Computed values

When an O atom (bonded to 3 In; 2.87 Å from the defect) at an O vacancy (charge 0; the missing O was bonded to 1 In and 2 Zn; nearest metals Zn at 1.7 Å, Zn at 1.7 Å, In at 2.5 Å, Ga at 3.6 Å and Zn at 3.6 Å) in amorphous InGaZnO4 (cooled at 270 K/ps) is calculated with LAK on r2SCAN geometries (remark: such values missed their lab check; a learned potential made the glass), the oxygen-17 quadrupolar coupling C_Q is 4.96 MHz.